Task: estimate the ωB97M-V//ωB97X-D3(BJ) result for the gas-phase dissociation Ga(MeCp)Me⁺ → GaMe + MeCp⁺ (remark: not checked against measurements; a ground state's spin is unsure).
Answer: D(0 K) 3.90 eV